Computed values

monoclinic ZnAg$_2$SiS$_4$ in Pc by r2SCAN meta-GGA => mean longitudinal polar phonon 35 meV
SrS2O7 in P-1 by HSE06 hybrid DFT => electronic permittivity 1.98, refractive index 1.41, birefringence 0.022, reflectance below the gap 0.029, electronic polarisability 11.1 Å³ per formula unit
monoclinic CaCrO$_5$As in C2/c, evaluated at temperature T = 300 K by r2SCAN+U => frequency below which heat is carried (50%) 74 cm-1, frequency below which heat is carried (90%) 296 cm-1
wolframite-type indium tantalate, evaluated at temperature T = 600 K by r2SCAN meta-GGA => frequency below which heat is carried (50%) 69 cm-1, frequency below which heat is carried (90%) 247 cm-1